crystal, system, functional, remark, estimated final outward KE of escaped ZnF(OH) following a recoil of 11.97 eV [eV], estimated final outward KE of escaped ZnF(OH) following a recoil of 12.63 eV [eV]
HF-modified (3.4 nm⁻²) reconstructed a-InGaZnO₄ surface with OH, "recoil ejection of Zn from the surface, kick along the outward normal to Zn, 3 Zn-O and 1 Zn-F bonds to the surface, 1.29 Å below the highest atom, 1.16 nm² cell at 0 K", r2SCAN molecular dynamics, not checked against measurements; a learned potential made the glass, 1.14, 0.93